Simulation summary

r2SCAN meta-GGA predicts that Pb2Ti2O5 (P4/mmm) has a bulk modulus of 113 GPa.
vdW-DF gives Mg2ZnCdO4 (P1) (P1 order) (remark: doubtful: it includes the strain energy of another functional's geometry) a formation energy from the elements of -2.07 eV/atom.